DFT results

Q: What does harmonic transition-state theory on rev-vdW-DF2 give for the surface reaction CH3CH2I_ads → CH2CH2I_ads + H_ads on Ru(0001) with 9.8 × 10¹⁴ cm⁻² of preadsorbed CO (cell cross-section 1.02 nm^2) (remark: this method missed its lab check on clean surfaces' barriers; any barrier to entering the layer is left out; only an estimate, as no saddle converged; further bonds break past the saddle)?
A: The log10 γ (reaction probability per gas-phase collision with the surface, no blocking by the layer, 300 °C) is -2.2.

Q: What does harmonic transition-state theory on RPBE//rev-vdW-DF2 give for the reaction MoCp2Cl2* → Mo(cyclo[CCHCHCHCH])CpCl2* + H* on Mo(110) precovered with 3.4 C2H5 per nm² (1.75 nm² cell) (remark: any barrier to entering the layer is left out; may be too fast, as any rise to the separated fragments isn't counted; further bonds break past the saddle)?
A: The log10 γ (reaction probability per gas-phase collision with the surface, no blocking by the layer, 300 °C) is -7.7.

Q: What does harmonic transition-state theory on optB88-vdW//rev-vdW-DF2 give for the reaction Mo(N(CH3)2)4* → Mo(CH3NCH2)(N(CH3)2)3* + H* on Si-terminated tetragonal MoSi2(112) precovered with 4.8 I per nm² (cell cross-section 1.65 nm^2) (remark: the same calculation in rev-vdW-DF2 missed its lab check on clean surfaces' barriers; the layer rearranges into a higher form than its reference, and a lower one may exist; any barrier to entering the layer is left out; may be too fast, as any rise to the separated fragments isn't counted)?
A: The log10 γ (reaction probability per gas-phase collision with the surface, no blocking by the layer, 300 °C) is -0.9.

Q: What does harmonic transition-state theory on RPBE//rev-vdW-DF2 give for the surface reaction CH3CH2I_ads → C2H5_ads + I_ads on Ir(111) with 7.8 × 10¹⁴ cm⁻² of preadsorbed CO (cell cross-section 1.03 nm^2) (remark: the barrier may be too high, as the path starts above the reactants' lowest state; the layer rearranges into a higher form than its reference, and a lower one may exist; any barrier to entering the layer is left out; further bonds break past the saddle)?
A: The log10 γ (reaction probability per gas-phase collision with the surface, no blocking by the layer, 300 °C) is -21.3.

Q: What does harmonic transition-state theory on optB88-vdW//rev-vdW-DF2 give for the BH3* → BH2* + H* step on an Rh(111) slab with 2.5 Me-amd per nm² already adsorbed (1.57 nm² cell, Me-amd: N,N'-dimethylacetamidinate) (remark: the same calculation in rev-vdW-DF2 missed its lab check on clean surfaces' barriers; any barrier to entering the layer is left out)?
A: The log10 γ (reaction probability per gas-phase collision with the surface, no blocking by the layer, 300 °C) is 0.0.